Simulation summary

GaAlNAs (No. 25) by PBE → density of states N(E) averaged over approximately E_F ± 0.2 eV 0.155 states/eV per atom, mean Fermi speed 4.602 10⁵ m/s
Si3CSn2 (P3m1) by PET-OMat-S (machine-learned potential) → heat of formation 0.36 eV/atom